First-principles data

Q: What does r2SCAN meta-GGA give for rhombohedral vanadium boride VB3 (space group R-3m, rhombohedral) (+1.6% uniaxial deformation along [1-100])?
A: The unit-cell edge length c is 24.92 Å, the mass per unit volume is 4.405 g cm⁻³, the avg. NN distance rNN is 1.821 Å, the minimum first-shell coordination distance d_min of B is 1.702 Å, the longest center-to-vertex distance in the B coordination polyhedron is 2.140 Å and the average strain perpendicular to the loading direction is -0.216 %.

Q: What does RS-DDH give for hexagonal SnAt2 (space group P6_3mc, hexagonal)?
A: The calculated band-gap energy is 1.56 eV.

Q: What does GFN1-xTB (tight binding) give for orthorhombic GeSi5 (space group C222, orthorhombic) (under biaxial strain of -1.5% in the (001) plane)?
A: The calculated band-gap energy is 0.15 eV.

Q: What does r2SCAN meta-GGA give for tetragonal Lu4FeZn3 intermetallic (space group P4/mmm, tetragonal)?
A: The average volume per atom is 19.7 Å³/atom.

Q: What does DFT (PBEsol) give for monoclinic Cd3AsCl2Br (space group Pm, monoclinic)?
A: The average volume per atom is 32.8 Å³/atom.

Q: What does TASK give for tetragonal Li2TlAsS4 (space group I-42m, tetragonal) (remark: doubtful)?
A: The harmonic average of the effective mass of holes over crystal directions is 0.601 mₑ.

Q: What does r2SCAN+rVV10 give for trigonal ordered In0.5Sc0.5N (space group P3m1, trigonal)?
A: The calculated band-gap energy is 1.12 eV.

Task: estimate the DFT (PBEsol) result for tetragonal MgGeTe2 (space group P4/mmm, tetragonal).
Answer: formation energy per atom -0.46 eV atom⁻¹

Task: estimate the HSE12 result for PdHgCu3 (space group C2/c).
Answer: calculated band-gap energy 0.00 eV

Q: What does TASK give for VRh7 (space group P-6m2)?
A: The electronic DOS in a window of about ±0.2 eV centered on the Fermi energy is 1.116 states/eV per atom.

Task: estimate the DFT (PBEsol) result for monoclinic neodymium zirconium oxide Nd2Zr2O7 (space group C2/m, monoclinic) (keeping the Gd2Zr2O7 lattice).
Answer: calculated band-gap energy 0.34 eV

Task: estimate the PET-MAD-S 1.6 (machine-learned potential) result for SbAlB2P4 (space group P3m1).
Answer: formation energy per atom -0.06 eV atom⁻¹

Q: What does MACE-MPA-0 (machine-learned potential) give for tetragonal magnesium lithium lead sulfide MgLi2PbS4 (space group I-42m, tetragonal)?
A: The lowest optical-branch frequency at the BZ center (negative for an imaginary mode) is 91.91 1/cm.

Task: estimate the HSE06 hybrid DFT result for monoclinic CuBSSe (space group Cc, monoclinic) (biaxially strained by +1.6% in the (100) plane, cell otherwise fixed).
Answer: avg. NN distance rNN 2.080 Å, minimum first-shell coordination distance d_min of Se 2.090 Å and longest center-to-vertex distance in the Se coordination polyhedron 2.095 Å

Task: estimate the r2SCAN meta-GGA result for Nb8Ni3Ru (space group C2/m).
Answer: average volume per atom 15.8 Å³/atom

Task: estimate the DFT (PBEsol) result for orthorhombic B5PN2Sb2 (space group Imm2, orthorhombic).
Answer: electronic DOS in a window of about ±0.2 eV centered on the Fermi energy 0.106 states/eV per atom